Within HSE06 on r2SCAN geometries, a Ga atom (bonded to 4 O; 3.95 Å from the defect) at an O vacancy holding one H (charge -1; as H on metal; the missing O was bonded to 3 In; nearest metals In at 2.0 Å, In at 2.2 Å, In at 2.3 Å, Ga at 3.2 Å and Zn at 3.6 Å) in amorphous InGaZnO4 of low density (4.75 g/cm³) (remark: such values missed their lab check; a learned potential made the glass; it may ionize in a larger cell; metals trap two of the electrons, and in HSE06 such forms are almost never as stable as charge +1) is found to have a ⁷¹Ga quadrupole coupling C_Q (eQV_zz/h) of -8.3 MHz.